First-principles data

Calculations on the (010) Au2 Co1 La5 surface (Pbam) (6.2 Å thick film) with r2SCAN+rVV10 yield a surface energy of 1.10 J/m². With GAM, we obtain for the (11-20) surface of In2TeSe (R-3m) (6.4 Å film) a surface energy of 0.17 J/m². Calculations on the (112̄0) Ni2 Sn1 surface (P6₃/mmc) (8.5 Å thick film) with SOGGA (remark: doubtful: it includes the strain energy of another functional's geometry) yield a surface energy of 1.56 J/m². Calculations on the (0001) Mg4 Zn3 surface (P6₃/m) (6.9 Å thick film) with HSE06 (remark: doubtful: it includes the strain energy of another functional's geometry) yield a surface energy of 0.66 J/m². With LDA, we obtain for the (100) Al1 Ba1 Cu1 Si2 surface (I4̄m2) (4.3 Å thick film) (remark: doubtful: it includes the strain energy of another functional's geometry) a surface energy of 0.96 J/m². With LDA, we obtain for the (100) B2 Ba2 Ca1 S6 surface (C2/m) (14.9 Å thick film) (remark: doubtful: it includes the strain energy of another functional's geometry) a surface energy of 0.58 J/m². Calculations on the (112̄0) Al2 Co2 Cu3 surface (R3m) (3.9 Å thick film) with PBEsol yield a surface energy of 1.79 J/m². Calculations on the (110) Nb1 Ti1 surface (Pm3̄m) (18.2 Å thick film) with PBEsol yield a surface energy of 2.05 J/m². Calculations on the (110) facet of barium fluosilicate (BaSiF₆) (Fm3̄m) (12.1 Å thick film) with HISS+SOC (remark: doubtful: it includes the strain energy of another functional's geometry) yield a surface energy of 0.51 J/m². With BEEF-vdW, we obtain for the (001) In2 Sn1 surface (C2/m) (13.0 Å thick film) (remark: doubtful: it includes the strain energy of another functional's geometry) a surface energy of 0.38 J/m². With r2SCAN, we obtain for the (010) surface of V6Mo2Mn (C2/m) (4.3 Å film) a surface energy of 2.91 J/m². With MEAM (force field), we obtain for the (001) Co1 Pt2 surface (I4₁/amd) (11.4 Å thick film) a surface energy of 2.26 J/m². With MACE-MPA-0 (machine-learned potential), we obtain for the (100) Au1 Ca3 Pt2 surface (Cmmm) (9.8 Å thick film) a surface energy of 0.62 J/m². With PBEsol, we obtain for the (100) facet of uranium diarsenide (UAs₂) (P4/nmm) (9.8 Å thick film) a surface energy of 1.52 J/m². With vdW-DF2, we obtain for the (001) Co2 Mn1 surface (Cmcm) (5.8 Å thick film) (remark: doubtful: it includes the strain energy of another functional's geometry) a surface energy of 1.99 J/m². With PET-OMat-S+D3(BJ) (machine-learned potential), we obtain for the (112̄0) S1 Se2 Sr3 surface (P3̄m1) (6.5 Å thick film) a surface energy of 0.98 J/m². Calculations on the (112̄0) ordered Ba₀.₅Ca₀.₅S surface (P6₃/mmc) (4.2 Å thick film) with HSE06 yield a surface energy of 0.53 J/m². With PBEsol, we obtain for the (110) surface of LiScPdSn (F-43m) (6.8 Å film) a surface energy of 1.30 J/m². Calculations on the (100) Au1 Nb1 Ru1 surface (Cmcm) (9.2 Å thick film) with HSE06 (remark: doubtful: it includes the strain energy of another functional's geometry) yield a surface energy of 2.25 J/m². With r2SCAN+D3(BJ)-ATM, we obtain for the (100) Ba1 Ge1 Li2 O4 surface (I4̄2m) (13.4 Å thick film) (remark: doubtful: it includes the strain energy of another functional's geometry) a surface energy of 1.01 J/m². Calculations on the (100) surface of In2Ga3As3Sb2 (Imm2) (4.2 Å film) with LDA (remark: doubtful: it includes the strain energy of another functional's geometry) yield a surface energy of 0.52 J/m². Calculations on the (101) ordered Ta₀.₈Nb₀.₂Mo surface (P4/mmm) (9.4 Å thick film) with r2SCAN+SOC (remark: doubtful: it includes the strain energy of another functional's geometry) yield a surface energy of 3.37 J/m². Calculations on the (110) Mn1 N2 Ni1 surface (I4̄2d) (9.0 Å thick film) with r2SCAN yield a surface energy of 1.48 J/m². Calculations on the (110) Ru3 Ti2 Zr1 surface (P4/mmm) (8.8 Å thick film) with PBEsol yield a surface energy of 2.55 J/m². Calculations on the (110) Fe2 Rh1 Ti1 surface (F4̄3m) (6.2 Å thick film) with PBEsol (remark: doubtful) yield a surface energy of 2.49 J/m². Calculations on the (100) Fe1 Hf6 Ni1 surface (I4/mmm) (8.9 Å thick film) with HSE06 (remark: doubtful: it includes the strain energy of another functional's geometry) yield a surface energy of 1.78 J/m². With r2SCAN, we obtain for the (001) Ag2 Au5 Pd2 surface (C2/m) (8.1 Å thick film) a surface energy of 1.19 J/m². With r2SCAN+SOC, we obtain for the (010) surface of In2Ga2BAs5 (Cm) (5.9 Å film) (remark: doubtful: it includes the strain energy of another functional's geometry) a surface energy of 0.60 J/m². Calculations on the (110) Au1 In8 surface (I4/mmm) (13.9 Å thick film) with HSE06 (remark: doubtful: it includes the strain energy of another functional's geometry) yield a surface energy of 0.32 J/m². With HSE06, we obtain for the (100) surface of WMo2Al8 (C2/m) (4.5 Å film) (remark: doubtful: it includes the strain energy of another functional's geometry) a surface energy of 2.31 J/m². Calculations on the (110) Au4 Si1 surface (C222₁) (14.0 Å thick film) with HSE06 (remark: doubtful: it includes the strain energy of another functional's geometry) yield a surface energy of 0.87 J/m². With MACE-MPA-0 (machine-learned potential), we obtain for the (110) Ga1 In1 La1 Y1 surface (F4̄3m) (7.9 Å thick film) a surface energy of 0.82 J/m².